DFT results

Within DFT-r2SCAN, a nearest-neighbor Cl_i–C_Si pair in diamond cubic Si (charge +1, C1 symmetry, local vibrational mode: the highest of 3, mainly a stretch of Si-C) is found to have a fraction of the mode's kinetic energy localized on the defect's C atom of 0.79, a fraction of the mode's kinetic energy on a Si atom 1.93 Å from the defect's C atom of 0.16 and an angle of the mode eigenvector to a ⟨111⟩ axis at the defect's carbon atom of 25 °. Within DFT-r2SCAN, a nearest-neighbor H_i–V_C pair in 4H-SiC (4H polytype, charge -1, C1 symmetry, local vibrational mode: the 2nd highest of 2, a bend or wag of H across its bonds to Si and Si) is found to have a fraction of the mode's kinetic energy localized on the defect's H atom of 0.85 and a vibration angle of the defect's H atom with respect to the c-axis of 48 °. A vacancy of Si next to interstitial H in alpha-quartz SiO2 (P3221) (charge -1, C1 symmetry, local vibrational mode: the 3rd highest of 3, mainly a stretch of O-O, in a phonon gap) was studied in DFT-r2SCAN (remark: may depend on the cell's size and k-points), where its squared amplitude of the normalized mass-weighted eigenvector on one O atom at a distance of 1.49 Å from the defect O equals 0.44, its fraction of the mode's kinetic energy localized on the defect's O atom equals 0.41, its fraction of the mode's kinetic energy on a Si atom 1.71 Å from the defect's O atom equals 0.05 and its vibration angle of the defect's O atom with respect to the c-axis equals 32 °.